DFT results

Formula & Symmetry & System & Functional & Remark & E_form [eV per atom] & observed \\
\hline
WSe3 & Pbca & - & r2SCAN+rVV10 & doubtful: it relaxed to a cell whose proportions differ from the given one's by over 8% & -0.1 & - \\
ordered Ga0.625Al0.375Se & P3m1 & - & r2SCAN+rVV10 & doubtful: it includes the strain energy of another functional's geometry & -0.7 & - \\
Ga2TaSc & Pmmm & - & RPBE & - & -0.3 & - \\
Fe2MnNi & P2/m & - & SevenNet-l3i5 (machine-learned potential) & - & 0.0 & - \\
ZrBe5 & P6/mmm & - & PET-OMAD-S (machine-learned potential) & - & -0.2 & - \\
SnSb2Te4 & R-3m & - & rev-vdW-DF2 & - & -0.2 & formation enthalpy -140.4 kJ/mol, or -0.2079 eV/atom (298 K, EMF) \\
MnFe2Ni9 & Cmmm & - & PBE & - & -0.1 & - \\
ordered Sn0.125Ge0.875 & P3m1 & - & PET-OMat-S (machine-learned potential) & - & 0.0 & - \\
ordered Hf0.5Zr0.5TaS4 & P422 & - & PBE & doubtful: it includes the strain energy of another functional's geometry & -1.0 & - \\
LuCsS2 & R-3m & - & vdW-DF & - & -2.2 & - \\
PbSi4C2Ge3 & R3m & - & rev-vdW-DF2 & - & 0.3 & - \\
AlBAs2 & Pmma & - & revTPSS & doubtful: it includes the strain energy of another functional's geometry & 0.4 & - \\
PtNiFe6 & P4/mmm & - & PBEsol & - & 0.0 & - \\
ZnSiO3 & Ibam & started as Ibam & PBE & - & -2.2 & ZnSiO3 (phase not stated): formation enthalpy -1260 kJ/mol, or -2.612 eV/atom (298 K) \\
ordered Cs0.5Rb0.5H & P4/mmm & - & PBE+SOC & - & -0.3 & - \\
Cu2ThGe2 & I4/mmm & - & r2SCAN & - & -0.5 & - \\
Sn3Sb2 & Pn-3m & - & PET-OMat-S (machine-learned potential) & - & 0.2 & - \\
CoRu2 & P-62m & - & vdW-DF & doubtful: it includes the strain energy of another functional's geometry & 0.2 & - \\
CsCl-type CdCa & - & - & PBE & - & -0.4 & - \\
ordered Al2Se1.5Te1.5 & P2/m & - & LDA & - & -0.6 & - \\
D022 Ni3Ta & - & - & PBE & doubtful: it includes the strain energy of another functional's geometry & -0.4 & - \\
ordered CuCl0.5I0.5 & Amm2 & - & LDA & doubtful: it relaxed to a cell whose proportions differ from the given one's by over 8% & -0.2 & - \\
TaW2Si6 & Fmmm & - & LAK & doubtful: it includes the strain energy of another functional's geometry & -0.2 & - \\
Lu2F3Cl3 & P-6m2 & - & PET-MAD-S 1.6 (machine-learned potential) & - & -3.0 & - \\